C9H17NO2 (space group P-1)
functional: r²SCAN+rVV10
mean Bader basin volume V_Bader of C: 7.4 Å3
mean Bader basin volume V_Bader of H: 5.5 Å3
mean Bader basin volume V_Bader of O: 17.1 Å3
mean Bader basin volume V_Bader of N: 12.6 Å3

AgBaSi (space group #71)
functional: r²SCAN
mean Bader basin volume V_Bader of Ba: 28.6 Å3
mean Bader basin volume V_Bader of Ag: 28.1 Å3
mean Bader basin volume V_Bader of Si: 27.6 Å3

Sr3OsN3 (space group P63/m)
functional: r²SCAN
mean Bader basin volume V_Bader of Sr: 19.9 Å3
mean Bader basin volume V_Bader of Os: 22.5 Å3
mean Bader basin volume V_Bader of N: 17.2 Å3

FeRh4SnZn2 (space group #123)
functional: r²SCAN
mean Bader basin volume V_Bader of Fe: 10.4 Å3
mean Bader basin volume V_Bader of Rh: 16.6 Å3
mean Bader basin volume V_Bader of Zn: 10.7 Å3
mean Bader basin volume V_Bader of Sn: 14.2 Å3

beta-arsenic tritelluride (space group #166)
functional: r²SCAN+rVV10
mean Bader basin volume V_Bader of As: 20.4 Å3
mean Bader basin volume V_Bader of Te: 33.6 Å3

AuPd5Pt2 (space group #12)
functional: r²SCAN
mean Bader basin volume V_Bader of Pd: 14.6 Å3
mean Bader basin volume V_Bader of Pt: 17.1 Å3
mean Bader basin volume V_Bader of Au: 16.7 Å3

Pt4RhZn5 (space group #123)
functional: r²SCAN
mean Bader basin volume V_Bader of Rh: 16.2 Å3
mean Bader basin volume V_Bader of Pt: 18.3 Å3
mean Bader basin volume V_Bader of Zn: 10.0 Å3

Ni3PaO6 (space group R3)
functional: r²SCAN+U
mean Bader basin volume V_Bader of Ni: 8.5 Å3
mean Bader basin volume V_Bader of Pa: 15.5 Å3
mean Bader basin volume V_Bader of O: 11.5 Å3

La2Pt4AgSi3 (space group P-4m2)
functional: r²SCAN
mean Bader basin volume V_Bader of La: 20.3 Å3
mean Bader basin volume V_Bader of Pt: 23.3 Å3
mean Bader basin volume V_Bader of Ag: 16.9 Å3
mean Bader basin volume V_Bader of Si: 13.2 Å3

RaSr3Cl8 (space group I4/mmm)
functional: r²SCAN+rVV10
mean Bader basin volume V_Bader of Ra: 29.3 Å3
mean Bader basin volume V_Bader of Sr: 19.0 Å3
mean Bader basin volume V_Bader of Cl: 32.4 Å3

BaGeInMg2 (space group #107)
functional: r²SCAN
mean Bader basin volume V_Bader of Ba: 29.1 Å3
mean Bader basin volume V_Bader of Mg: 9.0 Å3
mean Bader basin volume V_Bader of In: 45.8 Å3
mean Bader basin volume V_Bader of Ge: 42.8 Å3

Ni2Sn2Th (space group #129)
functional: r²SCAN
mean Bader basin volume V_Bader of Th: 23.5 Å3
mean Bader basin volume V_Bader of Ni: 15.9 Å3
mean Bader basin volume V_Bader of Sn: 21.5 Å3

AlCu4Ga3Se8 (space group #1)
functional: r²SCAN
mean Bader basin volume V_Bader of Cu: 15.2 Å3
mean Bader basin volume V_Bader of Ga: 14.7 Å3
mean Bader basin volume V_Bader of Al: 6.5 Å3
mean Bader basin volume V_Bader of Se: 29.6 Å3

Ag2LaSn2 (space group #12)
functional: r²SCAN
mean Bader basin volume V_Bader of La: 24.4 Å3
mean Bader basin volume V_Bader of Ag: 21.7 Å3
mean Bader basin volume V_Bader of Sn: 27.5 Å3

AlB12H12 (space group #2)
functional: r²SCAN+rVV10
mean Bader basin volume V_Bader of Al: 12.2 Å3
mean Bader basin volume V_Bader of B: 6.6 Å3
mean Bader basin volume V_Bader of H: 10.3 Å3

C4Er2Fe (space group #72)
functional: r²SCAN
mean Bader basin volume V_Bader of Er: 13.8 Å3
mean Bader basin volume V_Bader of Fe: 11.1 Å3
mean Bader basin volume V_Bader of C: 12.1 Å3

C10H8CaF4O6 (space group #15)
functional: r²SCAN+rVV10
mean Bader basin volume V_Bader of Ca: 11.6 Å3
mean Bader basin volume V_Bader of H: 6.1 Å3
mean Bader basin volume V_Bader of C: 8.4 Å3
mean Bader basin volume V_Bader of O: 15.4 Å3
mean Bader basin volume V_Bader of F: 15.6 Å3

Au2SiTe3 (space group #44)
functional: r²SCAN+rVV10
mean Bader basin volume V_Bader of Au: 28.4 Å3
mean Bader basin volume V_Bader of Si: 18.9 Å3
mean Bader basin volume V_Bader of Te: 33.0 Å3

SrCa14Y (space group Amm2)
functional: r²SCAN
mean Bader basin volume V_Bader of Sr: 31.7 Å3
mean Bader basin volume V_Bader of Ca: 36.9 Å3
mean Bader basin volume V_Bader of Y: 108.8 Å3

IrLa2Pt (space group #38)
functional: r²SCAN
mean Bader basin volume V_Bader of La: 21.4 Å3
mean Bader basin volume V_Bader of Ir: 28.0 Å3
mean Bader basin volume V_Bader of Pt: 27.5 Å3

In3La3Ni2 (space group #189)
functional: r²SCAN
mean Bader basin volume V_Bader of La: 23.3 Å3
mean Bader basin volume V_Bader of Ni: 21.1 Å3
mean Bader basin volume V_Bader of In: 29.5 Å3

lead monoxide (space group #186)
functional: r²SCAN+rVV10
mean Bader basin volume V_Bader of Pb: 27.0 Å3
mean Bader basin volume V_Bader of O: 14.8 Å3

lithium yttrium molybdate (space group #2)
functional: r²SCAN
mean Bader basin volume V_Bader of Li: 3.5 Å3
mean Bader basin volume V_Bader of Y: 11.9 Å3
mean Bader basin volume V_Bader of Mo: 9.8 Å3
mean Bader basin volume V_Bader of O: 14.9 Å3

C12H13CuNO3 (space group #2)
functional: r²SCAN+rVV10
mean Bader basin volume V_Bader of N: 13.6 Å3
mean Bader basin volume V_Bader of H: 6.6 Å3
mean Bader basin volume V_Bader of Cu: 10.6 Å3
mean Bader basin volume V_Bader of C: 10.3 Å3
mean Bader basin volume V_Bader of O: 14.4 Å3